First-principles data

near-interface trivalent silicon (two N back bonds, one O back bond), Si2N2O on Si(001), 3.4 Å into the amorphous Si2N2O from interface 2, total charge 0, reaction: Si-H + H2O → Si-OH + H2 by r2SCAN meta-GGA (remark: one path at one site in one model; not checked against measurements) => E_rel of the initial state (ref. charge-neutral passivated site alone and free H2O) 0.31 eV, TS energy vs. isolated neutral passivated site + H2O(g) 2.09 eV, FS energy vs. lone neutral passivated center and H2O(g) -0.22 eV